Computed values

[PET-OMat-S (machine-learned potential)] InBr3, sheet: ΔHf = -1.0 eV atom⁻¹
[PET-OMat-S (machine-learned potential)] Ru2IrNi (P3m1, trigonal): lowest optical phonon frequency at Γ (imaginary shown as negative) = 102.3 cm-1